Computed values

| Crystal | Space group | System | Method | Remark | Result |
|---|---|---|---|---|---|
| YSc2InN4 | Pmm2 | (001) in-plane biaxial strain of -1% | r2SCAN | - | hole effective mass m_h* harmonically averaged over directions 0.464 mₑ; energy relative to the unstrained structure 3.566 meV/atom; avg. in-plane stress (+ = tension) -4.287 GPa |
| Zn2TiSnO6 | R3 | +0.5% uniaxial strain along [0001] | vdW-DF2 | doubtful | hole effective mass m_h* harmonically averaged over directions 2.816 mₑ |